Crystal & Space group & System & Theory & Remark & Result \\
\hline
N_O near the a-HfO$_{2}$/a-InGa$_{3}$Zn$_{2}$O$_{8}$ interface & - & 6.4 Å into the amorphous InGa3Zn2O8 from interface 1, at a site bonded to 2 Ga + 1 In, Fermi level at the VBM of amorphous InGa3Zn2O8, against N2 molecules and O2 molecules & HSE06 & one site in one model; not checked against measurements & formation energy for a defect charge of +1 2.82 eV; formation energy for a defect charge of 0 4.44 eV; formation energy for a defect charge of -1 6.19 eV \\
indium nitride & - & Br dopant on a N site (Br$_{N}$), with the pure elements as reservoirs & rev-vdW-DF2 with HSE06 band edges & an unsure finite-size correction; not converged with the cell's size; not checked against measurements & formation energy (E$_{F}$ = E$_{g}$/2) -1.13 eV; lowest-formation-energy charge state at midgap 2 e \\
monoclinic P21/c HfO$_{2}$ with uncompensated V_O on 3.12% of the O sites & - & clamped to the polar phase's (001) plane at -2% biaxial strain, in its own lowest orientation, Hf32O62 cell & r2SCAN & not checked against measurements & relative energy (polar Pca2_1 film = 0) -45.0 meV per formula unit \\
indium gallium zinc oxide & R3m & W dopant on an In site (W$_{In}$), ordered model, charge +2, 1 unpaired electron & HSE06 & its small supercell probably lowers the symmetry & smallest eigenvalue of the on-site force-constant matrix of W 21.6 eV/Å²; intermediate principal on-site spring constant k$_{mid}$ of tungsten 31.3 eV/Å²; W self-force constant along the stiffest principal axis 32.9 eV/Å² \\
cubic strontium titanate & Pm$\bar{3}$m & Rh dopant on a Ti site (Rh$_{Ti}$) & DD-RSH-CAM & less sure for a partly filled d or f shell; a charge may not be stable & E(+2/+1) - E$_{VBM}$ 0.79 eV; E$_{CBM}$ - E(+2/+1) 3.48 eV \\
gaseous LaCl2(NHtBu) & - & name: (tert-butylamido)dichlorolanthanum & binary-encounter-Bethe (BEB) theory on G0W0 levels//ωB97X-D3(BJ) & not checked against measurements & total cross section for ionization by electron impact at 70 eV 27.0 Å²; total cross section for ionization by electron impact at 100 eV 25.9 Å²; total cross section for ionization by electron impact at 200 eV 20.1 Å²; total cross section for ionization by electron impact at 500 eV 11.6 Å²; total cross section for ionization by electron impact at 1000 eV 6.97 Å² \\
gas-phase dissociation YH(OiPr)2 → YH(OiPr) + OiPr & - & - & B2GP-PLYP-D3(BJ)//ωB97X-D3(BJ) & not checked against measurements & BDE(0 K) 5.05 eV \\
wurtzite cadmium sulfide & - & K interstitial (K$_{i}$), with the pure elements as reservoirs & r2SCAN+rVV10 with HSE06 band edges & a lower state may be missing; not checked against measurements & formation energy (E$_{F}$ = E$_{g}$/2) -0.83 eV; lowest-formation-energy charge state at midgap 1 e \\
unsupported (110) slab of rutile TiO$_{2}$ (space group P42/mnm) containing 6 cation layers & - & 2×1 cell, bare, doped with 1 Mg for Ti and 1 O vacancy per 38 Å² cell, dopants in the second cation layer & one-shot HSE06 on r2SCAN+rVV10 orbitals and geometries & not checked against measurements; one-shot gaps come out too wide in this compound; the k-mesh can miss a band edge & EA (surface nearest the dopants) 3.84 eV; electron affinity of the far surface 4.59 eV; computed E$_{g}$ (counting any surface states) 3.7 eV \\
Cs single atom + 2 V_Se (adjacent, both top layer) in free-standing 1H-WSe$_{2}$ monolayer & - & where it lands from above, in a periodic sheet of 79 atoms & HSE06+rVV10 on r2SCAN+rVV10 geometries & - & E$_{HOMO}$ vs. vacuum level on the side with the atom -4.12 eV; E$_{LUMO}$ vs. vacuum level on the side with the atom -3.29 eV \\
interfacial O vacancy in the GeO$_{2}$/Ge(001) model 2 & - & 1.5 Å into the Ge from interface 1, total charge 0, reaction: Ge-Ge + H2 → Ge-H + H-Ge & HSE06 & one path at one site in one model; the products have a lower arrangement; not checked against measurements & final-state energy on the reaction path, measured from the unreacted neutral site and isolated H$_{2}$ 1.31 eV \\
the reaction Ir(acac)(CO)2* → Ir(CO)2* + acac* on Ir(211) precovered with 7.7 CO per nm² & - & 1.82 nm² cell, acac: acetylacetonate & optB88-vdW//rev-vdW-DF2 & the same calculation in rev-vdW-DF2 missed its lab check on clean surfaces' barriers & apparent activation energy relative to the gas-phase reactant -1.76 eV; difference in gas-referenced transition-state energy between the covered and clean surfaces (covered − clean) 2.45 eV \\
cubic Y2O3 & Ia-3 & Cu on Y's site, charge +1, spin 1/2, on the Y site with 6 O at a mean 2.28 Å, about C1 symmetry, nucleus: Cu with 4 O at 1.86 to 1.91 Å, part of the defect, 3.23 Å from the atom with the most spin & r2SCAN on HSE06 geometries & transition-metal guests' couplings missed their lab check & A$_{iso}$(⁶³Cu) -0.57 MHz; anisotropic part (A∥ − A$_{iso}$)/2 of the ⁶³Cu hyperfine interaction 3.27 MHz \\
post-reactive complex for InHF$_{2}$ + AlH$_{3}$ → InH$_{2}$F + AlH$_{2}$F (ligand exchange, gas phase) & - & singlet & ωB97M-V//ωB97X-D3(BJ) & not checked against measurements & H(298 K) − ΣH(free reactants, 298 K) -338.1 kJ mol⁻¹ \\
ZrSiO$_{4}$ in the amorphous state & - & one N2 molecule, at one cell's bottleneck, in a ring of 2 Zr, 3 Si and 5 O atoms, centred 1.85 Å from the nearest atom of the undisturbed glass, closest contact N to O 2.26 Å & rev-vdW-DF2 on r2SCAN+rVV10 geometries & not checked against measurements; a learned potential made the glass & permeation energy barrier ΔE$_{perm}$ (top of the easiest pathway through the glass, with the free gas as zero) 2.78 eV; E$_{a}$ for diffusion (highest transition state on the easiest route through the glass vs. the most stable site) 2.36 eV \\
6-layer stack of BN in Ab Bc Ab Bc Ca Ab stacking & - & sites lettered from the bottom, anions in capitals & rev-vdW-DF2 & not checked against measurements; this method probably binds layers somewhat too strongly & interlayer binding energy E$_{b}$ per interface 21.42 meV/Å² \\
HfZrO4 & Pc & Co on Hf's site, polar orthorhombic phase, Hf and Zr in alternate (001) planes, charge -1, spin 2, about C1 symmetry, nucleus: Zr with 7 O at 2.00 to 2.29 Å, 3.54 Å from the atom with the most spin & PBEsol on HSE06 geometries & not checked against measurements; the sign means little, as η is near 1 & ⁹¹Zr nuclear quadrupole coupling constant (NQCC) -23.0 MHz \\
Zn2SnO4 & P4122 & Mg on Sn's site, in the growth that favours it most, with chemical potentials relative to the elements of -4.95 eV for Mg and -3.41 eV for Sn & r2SCAN with HSE06 band edges & not checked against measurements & ΔE$_{f}$(q = 0) with the Fermi energy at the VBM 3.17 eV; ΔE$_{f}$(q = -1) with the Fermi energy at the VBM 4.38 eV; ΔE$_{f}$(q = -2) with the Fermi energy at the VBM 6.13 eV; formation energy (E$_{F}$ = E$_{g}$/2) 2.75 eV \\
monoclinic HfO2 & P21/c & Nb on Hf's site next to a vacancy of O, charge -1, spin 1, on the O site with 4 Hf at a mean 2.20 Å, about C1 symmetry, nucleus: Nb with 6 O at 2.12 to 2.26 Å, part of the defect and with the most spin & DD-PBE0 on HSE06 geometries & - & integrated spin magnetization in the atom's Voronoi volume 1.474 electrons \\
wurtzite Zn0.67Mg0.33O with Zr on 4.17% of the cation sites and compensating vacancies on 4.17% of the cation sites & - & stress-free, one quasi-random Zn28Mg16Zr2O48 cell, lowest unconstrained path found for polarization reversal in 48 formula units & HSE06 on r2SCAN+rVV10 geometries & not checked against measurements & ferroelectric switching barrier 25.4 meV per formula unit \\
wurtzite GaN & P63mc & Cd on Ga's site next to a vacancy of N, charge +1, spin 1/2, about Cs symmetry, nucleus: Ga with 4 N at 1.93 to 1.99 Å, 6.23 Å from the atom with the most spin, mean of 2 alike & HSE06 & this charge is never the stable one; rough, as it's sensitive to the k-mesh; the isotropic part lacks core polarization & gallium-69 hyperfine parameter along the principal axis of weakest coupling 20.2 MHz; intermediate-magnitude principal value of the ⁶⁹Ga hyperfine tensor 20.5 MHz; largest-magnitude principal value of the ⁶⁹Ga hyperfine tensor 24.7 MHz \\
4H-silicon carbide & P6$_{3}$mc & defect pair of a Ge dopant on a Si site and a S dopant on a C site (Ge$_{Si}$–S$_{C}$), on the hexagonal site of C and the hexagonal site of Si, net spin 1 μB at charge +1 and 0 μB at charge 0 & HSE06 & the pair isn't bound at some charges & offset ΔQ of the potential energy curve minima for charge states +1 and 0 1.22 amu^½ Å; max. atomic displacement, +1/0 0.18 Å \\
Al$_{2}$O$_{3}$ on (0001)-oriented GaN & - & O atom (bonded to 1 H at 0.99 Å and 2 Al at 1.86 to 1.87 Å; bonded to the added H; 1.3 Å into the amorphous Al2O3 from the interface at the N face (000-1) of GaN) at interstitial H (charge +1; 2.1 Å into the amorphous Al2O3 from the interface at the N face (000-1) of GaN) in a stack & HSE06 & one small model of the interface; the glass has partly ordered; includes a wider rearrangement of the stack & IAO-derived net atomic charge q(O) in the ground state -0.79 e \\
α-AlF$_{3}$(01$\bar{1}$2) with one extra AlF$_{3}$ formula unit & - & reaction Al* + F* + iPrOH(g) → Al(OiPr)* + HF(g) at the added Al atom (originally bonded to 5 F), 1.92 nm² cell & RPBE//r2SCAN+rVV10 & not checked against measurements & ΔE of ligand uptake 0.48 eV \\